crystal & symmetry & functional & result \\
\hline
WMoTe4 & P21/m & SCAN & density of states N(E) averaged over approximately E$_F$ ± 0.4 eV 0.287 states/eV per atom \\
Y$_3$Sc$_3$FeP$_2$ & Amm2 & LDA & formation energy -0.81 eV per atom \\